| compound | space group | theory | remark | formation energy [eV per atom] | measured |
|---|---|---|---|---|---|
| CsBe4P3 | P4/mmm | HSE06 | doubtful: it includes the strain energy of another functional's geometry | -0.4 | - |
| Zr$_5$Tl | No. 65 | PET-OMat-S (machine-learned potential) | - | -0.1 | - |
| Co$_2$Pt$_3$Ni$_2$ | No. 107 | r2SCAN | - | -0.1 | - |
| HfTi$_2$MoC$_2$N$_2$ | No. 1 | r2SCAN | - | -1.2 | - |
| CsI$_3$ | No. 166 | r2SCAN | - | -1.1 | CsI3 (orthorhombic, Pnma): formation enthalpy = -361 kJ/mol, or -0.935 eV/atom |
| Zr$_2$Nb$_2$CN | No. 156 | MS1 | - | -0.8 | - |
| MgHgSi$_2$P$_4$ | No. 82 | HSE06 | doubtful: it includes the strain energy of another functional's geometry | -0.3 | - |
| Tl$_2$SCl$_4$Br$_2$ | No. 139 | LDA | - | -0.7 | - |
| Hf$_2$SnS$_6$ | No. 164 | rev-vdW-DF2 | - | -1.3 | - |
| Ti4GaSn | P-6m2 | PBEsol | - | -0.4 | - |
| SrPdSn3 | I4mm | AM05 | - | -0.6 | - |
| Pt$_2$Pd$_3$Ni$_3$ | No. 47 | SevenNet-l3i5 (machine-learned potential) | - | 0.0 | - |
| Mo$_2$Ga$_2$C | No. 194 | SevenNet-l3i5 (machine-learned potential) | - | -0.2 | - |
| W$_2$RuCo$_2$Si$_4$ | No. 156 | r2SCAN+rVV10 | - | -0.2 | - |
| SrSiS$_3$ | No. 221 | LDA | - | -1.1 | - |
| WMoS$_4$ | No. 187 | r2SCAN+rVV10 | - | -1.0 | - |
| YbCo2O4 | P2/m | r2SCAN | - | -1.9 | - |
| CrRh$_6$Au | No. 123 | PBEsol | - | 0.0 | - |
| CuTa$_4$W$_5$ | No. 123 | PBEsol | - | 0.0 | - |
| B$_4$NP$_2$As | No. 6 | LDA | doubtful: it includes the strain energy of another functional's geometry | -0.3 | - |
| Mo$_3$Ir$_2$Cu$_3$ | No. 155 | HSE06 | - | 0.2 | - |
| Cd5Sn3 | P4/mmm | MS2 | doubtful: it includes the strain energy of another functional's geometry | 0.0 | - |
| Co7Ga | I4/mmm | MACE-MPA-0 (machine-learned potential) | - | 0.0 | - |
| Ga$_2$In$_4$P$_5$As | No. 156 | PBEsol | - | -0.2 | - |